DFT results

Zr2RhIrBi2 (Pm) / r2SCAN shifted to the HSE06 gap / refractive index at 589 nm (nearly perpendicular to the ab plane): 4.91 / refractive index at 589 nm (at 5° from a): 4.94 / refractive index at 589 nm (along b): 4.94
RbNpH<sub>2</sub>Br<sub>8</sub> (No. 2), 237Np Mössbauer spectrum / r2SCAN+rVV10 / isomer shift against NpAl2 (Np): -19 mm/s
magnesium osmium oxide Mg<sub>3</sub>OsO<sub>6</sub> (No. 148) / r²SCAN / magnetisation: 0.22 T / spin polarisation at Fermi level: 100 %
ScHfSi4 (Amm2) / r²SCAN / states at Fermi level with spin-orbit coupling: 0.25 per eV per atom / cohesive energy with spin-orbit coupling: 5.32 eV/atom
potassium silver magnesium chloride KAgMgCl<sub>6</sub> (No. 5) / r²SCAN / r2SCAN gap without the coupling: 0.55 eV
Hf2Ni7 (C2/m) / r²SCAN / interband ε2 (3 eV): 15 / interband ε2 (5 eV): 8.5
Ag(HF2)2 (Fddd) / r2SCAN+rVV10 shifted to the HSE06 gap / refractive index at 589 nm (along a): 2.10 / refractive index at 589 nm (along b): 1.45 / refractive index at 589 nm (along c): 1.65
Y-Mg-Zn compound YMg<sub>2</sub>Zn (No. 216) / r²SCAN / electrons per atom (filled shells, Y 4d): 3.2 / band centre from the Fermi level (filled shells, Y 4d): -1.78 eV / electrons per atom (filled shells, Zn 3d): 10 / band centre from the Fermi level (filled shells, Zn 3d): -7.33 eV
Ba-Mg-Au compound Ba<sub>2</sub>MgAu (No. 123) / r²SCAN / interband ε2 (0.5 eV): 28 / interband ε2 (0.75 eV): 22 / interband ε2 (1 eV): 18 / interband ε2 (1.25 eV): 11 / interband ε2 (1.5 eV): 7.9 / interband ε2 (2 eV): 10
radium gadolinium palladium oxide RaGd<sub>2</sub>PdO<sub>5</sub> (No. 127) / r2SCAN shifted to the HSE06 gap / refractive index at 589 nm (across c): 2.22 / refractive index at 589 nm (along c): 2.31
CaSb<sub>2</sub>O(PO<sub>4</sub>)<sub>2</sub> (No. 62) / r²SCAN / nearest neighbours (P–O): 1.52 Å / nearest neighbours (Sb–O): 2.03 Å / nearest neighbours (Ca–O): 2.28 Å
cadmium indium plutonium bromide CdInPuBr<sub>6</sub> (No. 163) / r2SCAN+U / magnetic moment: 0.56 μB per atom